MgZrPdAg (F-43m) | HSE06 hybrid DFT | volume 18 Å³/atom
Cs2Ga2Br5Cl (P1) | GGA-PBEsol | incompressibility 7 GPa
Ti2RuSi2 (Immm), (001) biaxial strain, ε = +0.8% | r2SCAN+SOC | volume 15 Å³/atom
In3GaS4Te2 (Cm) | r2SCAN meta-GGA | lattice parameter a 13.72 angstrom | unit-cell parameter b 4.024 angstrom | c 11.91 angstrom | volumetric mass density 4.457 g/cm3 | mean nearest-neighbour (NN) spacing 2.469 angstrom | cell angle beta (conventional cell) 115.3 degrees
LaTi2PdAu (I4mm), lattice parameters set to LaTi2PdRh values | HSE06 hybrid DFT | lowest optical phonon frequency at Γ (imaginary shown as negative) 105.6 cm⁻¹
SrAl2C2 (P-3m1), (0001) biaxial strain, ε = -0.5% | LAK | volume 14 Å³/atom
cubic double perovskite strontium aluminum niobate, +1.6% [110] uniaxial strain | r2SCAN meta-GGA | volumetric mass density 5.453 g/cm3 | mean nearest-neighbour (NN) spacing 2.088 angstrom | minimum distance from Sr to its nearest neighbors 2.747 angstrom | maximum first-shell Sr–neighbour separation r_max 2.798 angstrom | average lateral strain -0.357 %
AlBN2 (P-4m2), (001) biaxial strain, ε = -1% | r2SCAN meta-GGA | lattice parameter a 2.769 angstrom | c 8.250 angstrom | volumetric mass density 3.454 g/cm3 | mean nearest-neighbour (NN) spacing 1.705 angstrom | minimum distance from N to its nearest neighbors 1.633 angstrom | maximum first-shell N–neighbour separation r_max 1.831 angstrom
HfTiMo2 (P4/mmm) | GGA-PBEsol | in-plane ρλ product 4.254 10⁻¹⁶ Ω m² | c-axis resistivity scaling figure of merit (ρ0λ) 4.679 10⁻¹⁶ Ω m²
MgYAuCu (F-43m) | PET-OMat-S (machine-learned potential) | lowest optical phonon frequency at Γ (imaginary shown as negative) 60.25 cm⁻¹
orthorhombic perovskite yttrium indium oxide, (001) biaxial strain, ε = -1.5% | CHGNet 0.3.0+D3(BJ) (machine-learned potential) | strain energy 3.472 meV/atom | mean biaxial stress (tension positive) -2.953 GPa
BaCd2C3N6 (C2/m) | MS0 | calculated band gap 2.7 eV